Calculated properties

Formula	Symmetry	Functional	Result
monoclinic Tl2NiCl8	C2/m	r²SCAN+U+rVV10	field gradient Vzz (Tl) -21.0 ×10²¹ V/m²; field gradient's asymmetry (Tl) 0.26; field gradient Vzz (Ni) 0.26 ×10²¹ V/m²; field gradient's asymmetry (Ni) 0.51; quadrupole coupling size (Ni) 1.01 MHz; highest NQR line (Ni) 0.529 MHz
monoclinic SnWF5	C2/c	r²SCAN+U	field gradient Vzz (Sn) -15.2 ×10²¹ V/m²; field gradient's asymmetry (Sn) 0.63; field gradient Vzz (W) -10.1 ×10²¹ V/m²; field gradient's asymmetry (W) 0.45
tetragonal Na2USiO6	P4_2/m	r²SCAN	field gradient Vzz (U) 90.1 ×10²¹ V/m²; field gradient's asymmetry (U) 0.68; field gradient Vzz (Si) 1.29 ×10²¹ V/m²; field gradient's asymmetry (Si) 0.00
hexagonal EuAg2Al3	P6/mmm	r²SCAN	field gradient Vzz (Al) -0.67 ×10²¹ V/m²; field gradient's asymmetry (Al) 0.75; quadrupole coupling size (Al) 2.39 MHz; highest NQR line (Al) 0.658 MHz